Simulation summary

Task: estimate the HSE result for C on Si's site near the interface of SiO2 on the polar faces of 4H-SiC (1.3 Å into the amorphous SiO2 from interface 2, the C face, (000-1), of 4H-SiC against SiO2, at a site bonded to 4 O) (remark: one site in one model; shallow levels aren't counted; includes a wider rearrangement of the stack; involves a charge that breaks a bond of the interface's own).
Answer: stable charge state at the VBM of 4H-SiC 2 e and stable charge state at the CBM of 4H-SiC -2 e